First-principles data

r2SCAN gives an O atom (bonded to 3 In and 1 Zn; 2.58 Å from the defect) at an O vacancy holding one H (charge +1; as H on metal; the missing O was bonded to 2 Ga and 1 Zn; nearest metals Ga at 1.8 Å, Ga at 2.0 Å, Zn at 2.7 Å, Zn at 2.9 Å and Zn at 3.2 Å) in InGaZnO4 quenched into the amorphous state at 3 K ps⁻¹ (remark: such values missed their lab check; a learned potential made the glass) a ¹⁷O quadrupole coupling C_Q (eQV_zz/h) of 1.82 MHz and a quadrupolar asymmetry of 0.84.